[r2SCAN+rVV10//rev-vdW-DF2] the reaction RuCp2(g) + 20 H2O(g) → Ru(s) + 10 CO2(g) + 25 H2(g) (remark: this method missed its lab check, putting depositions too far uphill): reaction energy without zero-point or thermal corrections = 9.88 eV, reaction Gibbs energy at 200 °C with all gaseous species at partial pressures of 1 bar = -1.47 eV, reaction Gibbs energy at 300 °C with all gaseous species at partial pressures of 1 bar = -2.93 eV, reaction Gibbs energy at 400 °C with all gaseous species at partial pressures of 1 bar = -4.46 eV
[r2SCAN+rVV10//rev-vdW-DF2] reaction Mo(PhEt)2(g) + 16 H2O2(g) → Mo(s) + 16 CO2(g) + 26 H2(g), PhEt: ethylbenzene (remark: this method missed its lab check, putting depositions too far uphill): reaction energy without zero-point or thermal corrections = -39.38 eV, reaction Gibbs energy at 200 °C with all gaseous species at partial pressures of 1 bar = -58.43 eV, reaction Gibbs energy at 300 °C with all gaseous species at partial pressures of 1 bar = -61.37 eV, reaction Gibbs energy at 400 °C with all gaseous species at partial pressures of 1 bar = -64.35 eV